Simulation summary

formula; space group; case; functional; remark; result; experiment
C9Fe3O9Te2; P-1, no. 2; -; r2SCAN+rVV10; doubtful; effective mass of electrons 4.94 m_e; -
V2TiSi2C5; P3m1, no. 156; under biaxial strain of +0.5% in the (0001) plane; PBEsol; doubtful: the average over energy may be far from the value at the Fermi level itself, and can even change the other way; mean density of states in a window of roughly ±0.2 eV centred on EF 0.462 states/eV per atom; -
Ni6IrCo; P4/mmm, no. 123; -; r2SCAN; -; magnetic moment 0.94 Bohr magnetons per atom; -
Al5P4Sb; R3m, no. 160; -; PET-OMat-S (machine-learned potential); -; "stiffness matrix element C44 36.59 GPa; Poisson's ratio (Voigt–Reuss–Hill average) 0.267; empirical Vickers hardness estimate 6.023 GPa; longitudinal acoustic velocity (polycrystalline average) 6.672 km/s; aggregate shear-wave velocity VS 3.765 km/s; Debye temperature ΘD from the average sound velocity 441.9 K"; -
BaSBr; Immm, no. 71; -; MS1; -; volume per atom 36.4 Å^3/atom; -
Hf2TiPd2Ni2Sb4; Pm, no. 6; external pressure of 16 GPa; HSE06; doubtful: the run may have ended in a false, metastable or unconverged electronic or spin state; mean density of states in a window of roughly ±0.4 eV centred on EF 0.233 states/eV per atom; -
Li2SiSeO6; R3, no. 146; -; HSE06; -; volume per atom 9.0 Å^3/atom; -
Zr6Mo; R-3, no. 148; -; r2SCAN; -; volume per atom 22.0 Å^3/atom; -
Ti2CoRuGe2; Pmc2_1, no. 26; -; PET-OMat-S (machine-learned potential); -; volume per atom 14.7 Å^3/atom; -
La12NiAuIn4; P-62m, no. 189; -; r2SCAN+rVV10; -; volume per atom 31.0 Å^3/atom; -
copper indium ditelluride; Pmn2_1, no. 31; -; LDA; doubtful: it includes the strain energy of another functional's geometry; formation energy from the elements -0.19 eV per atom; CuInTe2 (I-42d): formation enthalpy -107.1 kJ/mol, or -0.2775 eV/atom
Hf4TeS; Amm2; -; r2SCAN-L; doubtful: it includes the strain energy of another functional's geometry; formation energy from the elements -0.73 eV per atom; -
Ba2CuFeO3S; P4/nmm, no. 129; -; MACE-MPA-0 (machine-learned potential); without LO-TO splitting; highest Γ-point phonon frequency 570 cm-1; -
C8H10N2O3; Cc; at 8 GPa; r2SCAN+D3(BJ); without LO-TO splitting; highest Γ-point phonon frequency 3360 cm-1; -
C4H2N10O7; Pc, no. 7; -; rVV10; -; hole effective mass mh* harmonically averaged over directions 2.933 m_e; -
Fe12NiPd3; Pm-3m, no. 221; at the lattice parameters of Fe12Co3Ni; r2SCAN; -; "mean NN distance 2.434 angstrom; mean Pd-site bond distance (CN = 8) 2.479 angstrom"; -